{"compound": "tetragonal InIrCa2N", "space_group": "P4/mmm, tetragonal", "system": "193Ir Mössbauer spectroscopy", "method": "DFT-r2SCAN", "isomer shift against Ir metal (Ir) [mm/s]": 0.95}
{"compound": "monoclinic IrMg4Ge", "space_group": "C2/c, monoclinic", "method": "DFT-r2SCAN", "states at the Fermi level [per eV per atom]": 0.54}
{"compound": "monoclinic C12H17KO", "space_group": "P21, monoclinic", "method": "r²SCAN+rVV10", "mean Bader basin volume (K) [Å³]": 20.9, "mean Bader basin volume (H) [Å³]": 7.3, "mean Bader basin volume (C) [Å³]": 9.6, "mean Bader basin volume (O) [Å³]": 15.8}
{"compound": "monoclinic OsAlCa2O6", "space_group": "P21/c, monoclinic", "method": "DFT-r2SCAN", "electron mass (along b) [m_e]": 0.87, "electron mass (along a) [m_e]": 1.4}